When S in place of Si at the coincidence heterointerface of tetragonal MoSi₂(110) and O-terminated trigonal α-quartz SiO₂(0001) (one impurity atom per 1.59 nm², near-coincidence match of 9:7 surface cells, in-plane rotation 19°, misfit accommodated by straining SiO₂ 4.4% and 4%) is calculated with RPBE (remark: not checked against measurements; an idealized interface, with no sites tried inside the SiO2; the partner has distorted), the segregation energy from a substitutional site in bulk MoSi2 (negative if bound) (most stable site) is -2.35 eV.
We ran r2SCAN on Zn substituting for Mo at the (112)[1-10] symmetric tilt grain boundary in C11b MoSi2 (substituting on the most open Mo site, one solute atom per 0.82 nm²) (remark: not checked against measurements) and found that its segregation energy from a substitutional site in bulk MoSi2 (negative if bound) is -0.85 eV.
When Al-for-Si substitution at the CSL interface of tetragonal MoSi₂(110) and TiN(111) (N-terminated) (solute at an Si site, 2.0 Å from the interface plane, 0.71 nm² of interface per solute atom, matching 4:9 surface unit cells, rotated 0.1°, TiN at 0.9% and 0.6% strain) is calculated with r2SCAN (remark: not checked against measurements; an idealized interface, with no sites tried inside the TiN), the segregation energy from a substitutional site in bulk MoSi2 (negative if bound) is -0.17 eV.
We ran r2SCAN on an B atom replacing Si at the coincident-lattice interface between tetragonal MoSi₂(110) and the (0001) face of Ru (substitutional Si site, distance to interface 1.3 Å, area per solute atom 1.24 nm², surface unit cell ratio 7:19, rotation angle 4.2°, Ru strain 1.6% and 1.3%) (remark: not checked against measurements; an idealized interface, with no sites tried inside the Ru) and found that its segregation energy from a substitutional site in bulk MoSi2 (negative if bound) is -0.70 eV.